gaseous Mo(MeCp)(CO)2, name: dicarbonyl(methylcyclopentadienyl)molybdenum
functional: ωB97M-V//ωB97X-D3(BJ)
electron affinity (adiabatic): 1.43 eV